* In$_{9}$Ag$_{2}$Ba$_{3}$ in Immm, #71: DFT-r2SCAN unscreened plasma energy of free electrons 2.99 eV, least unscreened plasma energy over polarisations 2.48 eV, lowest plasmon 10.34 eV, plasmonic quality −ε1/ε2 at 633 nm 0.20, sunlight absorbed by an opaque piece 37 %, daylight through a 10 nm film 19 %
* Ga$_{2}$Pd$_{5}$Sc in I4/mmm, #139: DFT-r2SCAN unscreened plasma energy of free electrons 3.84 eV, least unscreened plasma energy over polarisations 3.13 eV, sunlight absorbed by an opaque piece 44 %, daylight through a 10 nm film 19 %, width of hyperbolic range 0.00 eV, mean interband ε2 from 800 to 2500 nm 31
* Al$_{4}$ZrY in F$\bar{4}$3m, #216: DFT-r2SCAN unscreened plasma energy of free electrons 2.78 eV, lowest plasmon 15.43 eV, sunlight absorbed by an opaque piece 42 %, daylight through a 10 nm film 15 %, mean interband ε2 from 800 to 2500 nm 32
* SnGa$_{3}$Pt$_{2}$Ca$_{2}$ in Cm, #8: DFT-r2SCAN unscreened plasma energy of free electrons 4.61 eV, least unscreened plasma energy over polarisations 3.94 eV, lowest plasmon 13.33 eV, plasmonic quality −ε1/ε2 at 633 nm 0.09, sunlight absorbed by an opaque piece 41 %, daylight through a 10 nm film 29 %
* ZnAg$_{4}$Y$_{5}$ in P4/mmm, #123: DFT-r2SCAN unscreened plasma energy of free electrons 4.20 eV, least unscreened plasma energy over polarisations 3.76 eV, lowest plasmon 11.56 eV, plasmonic quality −ε1/ε2 at 633 nm 0.43, sunlight absorbed by an opaque piece 41 %, daylight through a 10 nm film 46 %
* Y$_{4}$CTe$_{2}$S in P2/m, #10: DFT-r2SCAN unscreened plasma energy of free electrons 2.67 eV, least unscreened plasma energy over polarisations 1.72 eV, lowest plasmon 16.33 eV, sunlight absorbed by an opaque piece 64 %, daylight through a 10 nm film 49 %, width of hyperbolic range 0.03 eV
* BiY$_{3}$Se$_{2}$ in P$\bar{3}$m1, #164: r²SCAN+rVV10 unscreened plasma energy of free electrons 3.58 eV, least unscreened plasma energy over polarisations 2.84 eV, lowest plasmon 15.40 eV, sunlight absorbed by an opaque piece 52 %, daylight through a 10 nm film 55 %, width of hyperbolic range 0.00 eV
* Pt$_{4}$La$_{3}$Ca$_{3}$ in Amm2, #38: DFT-r2SCAN unscreened plasma energy of free electrons 2.37 eV, least unscreened plasma energy over polarisations 2.06 eV, lowest plasmon 10.87 eV, plasmonic quality −ε1/ε2 at 633 nm 0.40, sunlight absorbed by an opaque piece 45 %, daylight through a 10 nm film 40 %